| Formula | Case | Functional | Remark | Result |
|---|---|---|---|---|
| free-standing (111) slab of polar orthorhombic (Pca21) Hf₀.₅Zr₀.₅O₂ with 5 cation layers | polar c axis, alternating Hf/Zr planes, 4 × (O → 2 F) per 45 Å² surface cell on each side | r2SCAN+rVV10 | not checked against measurements | mean bond length of F bound to 2 cations (inside the film) 2.21 Å; mean Bader charge of F bound to 2 cations (inside the film) -0.79 e; mean bond length of F bound to 3 cations (inside the film) 2.30 Å; mean Bader charge of F bound to 3 cations (inside the film) -0.78 e |
| free-standing (001) slab of polar orthorhombic (Pca21) ZrO₂ with 4 cation layers | 27 Å² surface cell, each face with 2 O replaced at 2 F per O, polar along [001], faces identified by polarization as cut | r2SCAN+rVV10 | not checked against measurements; the film left that phase as it relaxed, and what it became depends on the search | mean bond length of F bound to 2 cations (at the polarization's negative face) 2.12 Å; mean Bader charge of F bound to 2 cations (at the polarization's negative face) -0.75 e; mean bond length of O bound to 3 cations (at the polarization's negative face) 2.08 Å; mean Bader charge of O bound to 3 cations (at the polarization's negative face) -1.29 e |